(010)-oriented CsAgSe<sub>4</sub> surface (P2<sub>1</sub>2<sub>1</sub>2<sub>1</sub>, #19), 8.9 Å thick; r2SCAN (remark: doubtful: the cell's symmetry or starting geometry may have kept it from a lower structure); surface energy 0.31 J m-2
(010)-oriented Al<sub>3</sub>P<sub>2</sub>Sb surface (Imm2, #44), 12.1 Å thick; HSE06; surface energy 0.97 J m-2
PdAuSn<sub>4</sub> (P4/mmm, #123), Cd at the Sn position, x_Cd = 25%; r2SCAN; D(E) averaged from about 0.4 eV below to about 0.4 eV above E<sub>F</sub> 0.344 states/eV per atom
(110)-oriented MgSc<sub>5</sub>Ni<sub>4</sub> surface (P4/mmm, #123), 4.5 Å thick; HISS; computed band gap 0.00 eV
(110)-oriented Ti<sub>5</sub>Pd<sub>3</sub> surface (P4/mmm, #123), 8.2 Å thick; vdW-DF2 (remark: doubtful: it includes the strain energy of another functional's geometry); surface energy 1.70 J m-2
Hf<sub>2</sub>Mo<sub>3</sub>Ge<sub>4</sub> (P2<sub>1</sub>/c, #14); PET-OMAD-S (machine-learned potential); E<sub>form</sub> -0.48 eV atom⁻¹
CuAg<sub>3</sub>Br<sub>2</sub>Cl<sub>6</sub> (Cm, #8); optB88-vdW (remark: doubtful: it includes the strain energy of another functional's geometry); E<sub>form</sub> -0.61 eV atom⁻¹
Na<sub>2</sub>ThP<sub>2</sub> (P-3m1, #164); PBEsol; isotropic shear modulus μ (Hill approximation) 31.28 GPa; Young's modulus E in the Hill approximation 77.55 GPa; c<sub>11</sub> 109.2 GPa; c<sub>12</sub> 33.02 GPa; c<sub>13</sub> 30.01 GPa